[HSE06] CuAlSeS in I212121: p-type Fermi surface complexity factor calculated with the HSE06 hybrid functional = 1.0, smallest eigenvalue of the HSE06 hole effective mass tensor = 1.00 m_e, largest principal hole effective mass (HSE06) = 1.35 m_e, minimum vertical separation between the two highest valence bands near the VBM (HSE06) = 0.06 eV, assured hole complexity factor calculated with the HSE06 hybrid functional = 1.0, assured DOS mass md* for holes from HSE06 = 1.23 m_e